When YSnVS5 (space group P21/m) is calculated with r2SCAN+rVV10, the calculated minimum direct band gap is 0.37 eV.

We ran DFT-r2SCAN on Th5Ir2Pt2Cd (space group P2/m) and found that its compression modulus is 118 GPa.

When Cs5InTe4 (space group P-42m) is calculated with r2SCAN+rVV10, the atomic volume is 53.8 Å3/atom.

When Ba2Cu2Se3 (space group P1) is calculated with DFT-r2SCAN, the enthalpy of formation is -1.34 eV/atom.

When Hf5NbC6 (space group C2/m) is calculated with DFT-r2SCAN, the atomic volume is 12.2 Å3/atom.

We ran r2SCAN+rVV10 on OsSbTe (space group P2_1) and found that its mass per unit volume is 10.91 g/cm^3, its energy above the convex hull of competing phases is -14 meV per atom and its atomisation energy per atom is 4.77 eV/atom. Experiment gives OsSbTe (arsenopyrite type, P21/c) a density of 10.96 g/cm³ (298 K, X-ray density).

We ran r2SCAN+rVV10 on NiSc2Se5 (space group P-3m1) and found that its enthalpy of formation is -1.28 eV/atom.

We ran r2SCAN+U on Mo3O5 (space group C2/c) and found that its net magnetization is 0.00 μB per atom.

When LaMnSiB3 (space group I4/mmm) is calculated with DFT-r2SCAN, the mass per unit volume is 5.16 g/cm^3, the energy above the convex hull of competing phases is 27 meV per atom, the atomisation energy per atom is 5.67 eV/atom and the N(EF) is 0.35 per eV per atom.

We ran DFT-r2SCAN on LaHfFe2 (space group I4/mmm) and found that its net magnetization is 1.06 μB per atom.

When ZrWO5 (space group P4/nmm) is calculated with r2SCAN+rVV10, the calculated minimum direct band gap is 2.78 eV.

We ran DFT-HSE06 on Cs2CeO3 (space group Cmc21) and found that its calculated minimum direct band gap is 4.08 eV.